Calculated properties

## orthorhombic Pt₈La₂Si (No. 38)
r²SCAN results
maximum ρλ over the transport axes: 27.6 ×10⁻¹⁶ Ω m²